Simulation summary

Q: What does rev-vdW-DF2 give for SiH3SiH2SiH2 adsorbed on Si-terminated C54-TiSi2(111) precovered with 3.9 (Cp) per nm² (1.82 nm² cell) (remark: an adsorbed state may be short-lived; the layer has a lower arrangement that the search missed)?
A: The shortest Si(adsorbate)–Si(surface) bond length is 2.29 Å, the d_min(Si–Ti), adsorbate Si to surface Ti is 2.92 Å, the d_min(H–Ti), adsorbate H to surface Ti is 1.96 Å, the maximum Si-H bond length within the adsorbate is 1.59 Å and the max. Si-Si bond length (adsorbate) is 2.37 Å.